Computed values

## thallium cobalt uranium selenide TlCoUSe3 (space group Cmcm, #63)
r2SCAN+rVV10 results
mean atoms-in-molecules (AIM) basin volume for Tl: 29.4 Å³
mean atoms-in-molecules (AIM) basin volume for Co: 14.2 Å³
mean atoms-in-molecules (AIM) basin volume for U: 20.4 Å³
mean atoms-in-molecules (AIM) basin volume for Se: 30.3 Å³